{"formula": "SiO₂ in non-crystalline form", "case": "one CO molecule, at rest in the lowest-energy site of one cell, centered 3.2 Å from the nearest atom of the pristine glass, shortest contact C–O 3.10 Å", "xc": "r2SCAN+rVV10", "remark": "a learned potential made the glass", "net Bader charge on the molecule [e]": 0.00, "bond length r of the molecule [Å]": 1.137, "max. glass-atom displacement [Å]": 0.05, "host strain energy [eV]": 0.00}
{"formula": "Si₄₀O₄₀N₁₈C₁₀H₁₄ model of amorphous SiOCN with 11 at.% hydrogen", "case": "one HF molecule, transition state at the bottleneck of one cell, in a ring of 7 Si, 2 N and 5 O atoms, centered 1.57 Å from the nearest atom of the unperturbed glass, shortest contact H–O 1.43 Å", "xc": "r2SCAN+rVV10", "remark": "the glass is a bond-switching model; for the intact gas, which may also react with the glass", "net Bader charge on the molecule [e]": -0.06, "bond length r of the molecule [Å]": 0.967, "max. glass-atom displacement [Å]": 1.47, "host strain energy [eV]": 0.79}
{"formula": "porous organosilica glass (SiCOH) with Me/Si = 2/3 (simulation cell: Si₂₇C₁₈O₄₅H₅₄)", "case": "one Cl2 molecule, at rest in the lowest-energy site of one cell, centered 2.83 Å from the nearest atom of the pristine glass, shortest contact Cl–O 2.86 Å", "xc": "r2SCAN+rVV10", "remark": "the glass is a bond-switching model; for the intact gas, which may also react with the glass", "net Bader charge on the molecule [e]": -0.02, "bond length r of the molecule [Å]": 1.998, "max. glass-atom displacement [Å]": 1.06, "host strain energy [eV]": 0.03}
{"formula": "Si₃₂P₄O₇₄ supercell representing PSG with Si/P = 8", "case": "one H2 molecule, transition state at the bottleneck of one cell, in a ring of 9 Si, 2 P and 11 O atoms, centered 1.42 Å from the nearest atom of the unperturbed glass, shortest contact H–O 1.98 Å", "xc": "r2SCAN+rVV10", "remark": "the glass is a bond-switching model", "net Bader charge on the molecule [e]": -0.01, "bond length r of the molecule [Å]": 0.742, "max. glass-atom displacement [Å]": 0.92, "host strain energy [eV]": 0.31}